Calculated properties

According to r2SCAN meta-GGA, the (110) surface of SrHf5 in P2/m (5.6 Å film) has a near-Fermi-level density of states (DOS, window half-width ≈ 0.2 eV) of 1.159 states/eV per atom.